DFT results

compound; space group; system; functional; result; experiment
Ce2Rh3Si; R-3m; -; r²SCAN; bulk modulus B 150 GPa; -
huanzalaite (magnesium tungsten oxide); -; nonmagnetic calculation; r²SCAN; "calculated density 6.89 g/cm^3; E_coh 6.16 eV atom⁻¹"; MgWO4 (P2/c): density 6.89 g/cm³